Computed values

Within r2SCAN, PrCd2 (space group P6/mmm) is found to have a nearest-neighbour spacing d(Cd–Cd) of 2.91 Å and a shortest Pr–Cd bond length of 3.41 Å.

AlLa₄LiO₈ (space group Cmmm, #65) was studied in r2SCAN, where its shortest Al–O bond length equals 1.82 Å, its shortest Li–O bond length equals 1.96 Å and its shortest La–O bond length equals 2.33 Å.